rhombohedral Bi₈Se₉ (011̄5) surface [No. 166] / r2SCAN+D4 (remark: perhaps lowered by a distortion) / surface formation energy 0.4 J m⁻²
NiSi2 [Fm-3m], (111) surface / r²SCAN (remark: on (111), O next to Si, H to Ni and Si) / H₂O dissociated-state energy with the fragments next to each other (r2SCAN meta-GGA) -1.03 eV
monoclinic Zr₄N₃ [No. 12] / r²SCAN / bulk modulus B 210 GPa
Li3LaAs2 [P-3m1] / r²SCAN / shear modulus of elasticity 42 GPa / Young's modulus E 100 GPa
rhombohedral CaTi₁₁B₂₄ [No. 166] / r²SCAN / atomic volume 9 A^3/atom
tetragonal ordered Hg₀.₈Cd₀.₂S [No. 119] / r2SCAN+rVV10 (remark: 51% if the elements aren't told apart) / percentage of total facet area from the dominant form in the equilibrium morphology 30 %
tetragonal Ga₂GeTe [No. 122] / r²SCAN / atomic volume 27 A^3/atom
monoclinic ordered Mg₀.₅Cd₀.₅Te₀.₇₅Se₀.₂₅ [No. 8] / r2SCAN+rVV10 / volumetric mass density 4.74 g/cm3 / E_compound − E_competing phases 35 meV/atom / cohesive energy 2.90 eV/atom
tetragonal La₁₆Pd₁₅ZnSb₃₂ [No. 121] / r2SCAN+rVV10 / bulk modulus B 71 GPa
tetragonal AgGa₅Se₄S₄ [No. 111] / r²SCAN / formation energy from the elements -0.7 eV/atom
tetragonal SmBi₃O₄Cl₄ [No. 99] / HSE06 / volumetric mass density 7.20 g/cm3 / E_compound − E_competing phases 9 meV/atom
PrFe4B4 [P42/n] / r²SCAN / atomic volume 11 A^3/atom